Calculated properties

At the HSE06 on r²SCAN geometries level, an O atom (bonded to 3 In; 3.67 Å from the defect) at an O vacancy holding two H (charge +2; as one H on metal and a hydroxyl; the missing O was bonded to 2 In, 1 Ga and 1 Zn; nearest metals Ga at 2.0 Å, In at 2.2 Å, Zn at 2.5 Å, In at 2.5 Å and Zn at 3.2 Å) in non-crystalline InGaZnO4 (remark: such values missed their lab check; a learned potential made the glass) shows a quadrupole coupling C_Q of ¹⁷O of 5.77 MHz.